First-principles data

WC predicts that Fe6SiSn2 (P-62m) has a net magnetic moment of 1.38 μB/atom.

HSE06 predicts that Tl2VF6 (Fm-3m) has a net magnetic moment of 0.11 μB/atom.

PBEsol predicts that the (110) surface of MnCo4Al5 (P4/mmm) (6.0 Å film) has a net magnetic moment of 0.31 μB/atom.

HSE06 predicts that the (010) surface of V2IrTe6 (C2/m) (5.9 Å film) (remark: doubtful: a missing or small moment may come from starting with too little spin, or none) has a net magnetic moment of 0.00 μB/atom.

r2SCAN gives Nb2FeGa3 (P63/mmc) a net magnetic moment of 0.37 μB/atom.

HISS predicts that NdO2 (C2/m) has a net magnetic moment of 1.00 μB/atom.

PBEsol predicts that SnCdEu(10-10) surface (P63mc, No. 186) (4.2 Å thin film) has a net magnetic moment of 2.37 μB/atom.

LDA gives a thin film exposing the (001) face of PtCo (approximately 7 Å thick, with Ni on the outermost Pt sites) a net magnetic moment of 1.18 μB/atom.